| Crystal | System | Theory | Remark | Result |
|---|---|---|---|---|
| polar Pca2₁ phase of ZrO2 with 6.25 cat.% La and compensating vacancies on 1.56% of O sites | ε = +2% (biaxial), (001) film, Zr30La2O63 SQS supercell, uniform P reversal, oxygen moving across the cation planes via a Pbcm structure | r²SCAN+rVV10 | - | cell volume per cation at the saddle point 34.52 Å3; computed band-gap energy (at the transition state) 3.52 eV |
| Hf-doped wurtzite ZnO with Hf on 2.08% of cation sites and charge-compensating vacancies on 2.08% of cation sites | zero external stress, single Zn46HfO48 SQS cell, lowest-lying free (unconstrained) switching path found, 48-f.u. cell | r²SCAN+rVV10 | - | cell volume per cation at the saddle point 23.93 Å3; (c/a)_TS 1.590; computed band-gap energy (at the transition state) 1.09 eV |
| ZrO2:Sn (Pca2₁, Sn on 6.25% of cation sites) | (111) epitaxial film, biaxial strain of +2%, alloy modelled by one Zr30Sn2O64 SQS, spatially uniform switching via a tetragonal structure | r²SCAN+rVV10 | - | cell volume per cation at the saddle point 34.52 Å3; computed band-gap energy (at the transition state) 4.33 eV |
| non-polar Pbcn phase of Hf0.75Zr0.25O2 with 12.5% of the cations replaced by Sc and 3.12% of the O sites vacant for charge compensation | cell and ions relaxed to zero stress, single Hf21Zr7Sc4O62 SQS cell | r²SCAN+rVV10 | - | unit-cell volume per cation site 36.27 Å3 |
| Zr-doped wurtzite AlN with Zr on 6.25% of cation sites and charge-compensating vacancies on 2.08% of cation sites | (0001) epitaxial film, biaxial strain of 0%, alloy modelled by one Al44Zr3N48 SQS, spatially uniform P reversal passing through hexagonal BN-like layers | r²SCAN+rVV10 | - | cell volume per cation at the saddle point 19.05 Å3; (c/a)_TS 1.409; computed band-gap energy (at the transition state) 2.84 eV |
| Al0.75Sc0.25N (wurtzite, anion-site occupancy: C 4.17%, O 4.17%) | stress-free, single Al36Sc12C2N44O2 special quasirandom structure, collective polarization reversal through the hexagonal-BN-like intermediate | r²SCAN+rVV10 | - | cell volume per cation at the saddle point 21.38 Å3; (c/a)_TS 1.282; computed band-gap energy (at the transition state) 1.94 eV |
| HfO2:Sn (Pca2₁, Sn on 6.25% of cation sites) | (111) epitaxial film, biaxial strain of -2%, alloy modelled by one Hf30Sn2O64 SQS, spatially uniform switching via a tetragonal structure | r²SCAN+rVV10 | - | cell volume per cation at the saddle point 33.21 Å3; computed band-gap energy (at the transition state) 4.62 eV |
| AlN in the NaCl (B1) structure containing 16.7% indium and 16.7% gadolinium on the metal sites | cell and ions relaxed to zero stress, single Al32In8Gd8N48 SQS cell | r²SCAN+rVV10 | - | unit-cell volume per cation site 21.15 Å3 |
| polar Pca2₁ phase of HfO2 with 6.25 cat.% Nd and compensating vacancies on 1.56% of O sites | (111) epitaxial film, biaxial strain of -2%, alloy modelled by one Hf30Nd2O63 SQS, spatially uniform switching where the spacer layers turn polar and the polar layers turn into spacers | r²SCAN+rVV10 | 4f levels left out | cell volume per cation at the saddle point 33.26 Å3; computed band-gap energy (at the transition state) 4.07 eV |
| antipolar orthorhombic (Pbca) Hf0.25Zr0.75O2 with Sc on 6.25% of the cation sites and compensating vacancies on 1.56% of the O sites | stress-free, one quasi-random Zr23Hf7Sc2O63 cell | r²SCAN+rVV10 | - | unit-cell volume per cation site 33.49 Å3 |
| Ca-doped antipolar orthorhombic Pbca Hf0.25Zr0.75O2 with 3.12% Ca on the cation sites and 1.56% charge-compensating O vacancies on the O sites | cell and ions relaxed to zero stress, single Zr24Hf7CaO63 SQS cell | r²SCAN+rVV10 | - | unit-cell volume per cation site 33.66 Å3 |
| HfO2:Ti (Pca2₁, Ti on 6.25% of cation sites) | (111) film, in-plane biaxial strain -2%, a single quasi-random Hf30Ti2O64 configuration, best (lowest) unconstrained path found for reversing P in 32 f.u. | r²SCAN+rVV10 | - | cell volume per cation at the saddle point 32.08 Å3; computed band-gap energy (at the transition state) 3.48 eV |
| polar Pca2₁ phase of HfO2 with 6.25 cat.% Y and compensating vacancies on 1.56% of O sites | Hf30Y2O63 SQS supercell, one configuration, matched to the polar phase's (111) plane at -1% biaxial strain, own lowest-energy orientation | r²SCAN+rVV10 | - | unit-cell volume per cation site 33.15 Å3; in-plane film stress, averaged over the two in-plane directions (tensile > 0) -3.6 GPa |
| zinc blende GaN with Mg on 8.33% of the cation sites and Ta on 4.17% of the cation sites | stress-free, one quasi-random Ga42Mg4Ta2N48 cell | r²SCAN+rVV10 | - | unit-cell volume per cation site 23.12 Å3 |
| polar orthorhombic (Pca21) ZrO2 with Ba on 3.12% of the cation sites and Mo on 3.12% of the cation sites | stress-free, one quasi-random Zr30BaMoO64 cell | r²SCAN+rVV10 | - | unit-cell volume per cation site 34.42 Å3; d_polar, anion average, referenced to fluorite sites 0.280 Å |
| polar orthorhombic (Pca21) HfO2 with Ca on 3.12% of the cation sites and Ta on 6.25% of the cation sites | stress-free, one quasi-random Hf29Ta2CaO64 cell | r²SCAN+rVV10 | - | unit-cell volume per cation site 33.11 Å3; d_polar, anion average, referenced to fluorite sites 0.287 Å |